Calculated properties

r²SCAN gives Ag4Si2Te5Se in Cm a ΔE_f of -0.1 eV per atom.